Computed values

r2SCAN run on Sr6TaO8 in Fm-3m, No. 225 finished: net spin moment = 0.00 μB/atom
B3LYP run on SmRh2 in Fd-3m (remark: 4f moments left out) finished: net spin moment = 0.00 μB/atom; vs expt.: saturation moment per atom 0.177 μB (cubic Laves)
r2SCAN+rVV10 run on BaN in P-1, No. 2 finished: net spin moment = 0.00 μB/atom
r2SCAN run on Cu3AsO6 in C2/c, No. 15 finished: net spin moment = 0.00 μB/atom